Simulation summary

Within HSE06 (relaxed in HSE06), interstitial hydrogen in amorphous indium zinc oxide (In:Zn = 5:1) (remark: a learned potential made the glass; not checked against measurements; some of its traps are shallow in r2SCAN, and may ionise in a larger cell) is found to have a SD over sites of E(OH beside 2 trapped e⁻) − E(hydride) at q = -1 of 0.37 eV.
Within HISS, H interstitial in amorphous In-Ga-Zn-O (In:Ga:Zn = 3:1:2) (remark: a learned potential made the glass; not checked against measurements; some of its traps are shallow in r2SCAN, and may ionise in a larger cell) is found to have a SD over sites of E(OH beside 2 trapped e⁻) − E(hydride) at q = -1 of 0.48 eV.
H interstitial in amorphous In-Ga-Zn-O (In:Ga:Zn = 1:3:6) was studied in HSE06 (remark: a learned potential made the glass; not checked against measurements; some of its traps are shallow in r2SCAN, and may ionise in a larger cell), where its SD over sites of E(OH beside 2 trapped e⁻) − E(hydride) at q = -1 equals 0.43 eV.
H interstitial defect in amorphous In2O3 was studied in HSE06 (relaxed in HSE06) (remark: a learned potential made the glass; not checked against measurements; some of its traps are shallow in r2SCAN, and may ionise in a larger cell), where its SD over sites of E(OH beside 2 trapped e⁻) − E(hydride) at q = -1 equals 0.48 eV.
Within DD-PBE0, H_i in a-InGaZnO4 (quench rate 3 K/ps) (remark: a learned potential made the glass; not checked against measurements; some of its traps are shallow in r2SCAN, and may ionise in a larger cell) is found to have a SD over sites of E(OH beside 2 trapped e⁻) − E(hydride) at q = -1 of 0.36 eV.
Within HSE06, interstitial H in amorphous Ga-Zn oxide (Ga:Zn = 5:1) (remark: a learned potential made the glass; not checked against measurements; some of its traps are shallow in r2SCAN, and may ionise in a larger cell) is found to have a SD over sites of E(OH beside 2 trapped e⁻) − E(hydride) at q = -1 of 0.32 eV.
interstitial hydrogen in amorphous indium zinc oxide (In:Zn = 2:1) was studied in HISS (remark: a learned potential made the glass; not checked against measurements; some of its traps are shallow in r2SCAN, and may ionise in a larger cell), where its SD over sites of E(OH beside 2 trapped e⁻) − E(hydride) at q = -1 equals 0.66 eV.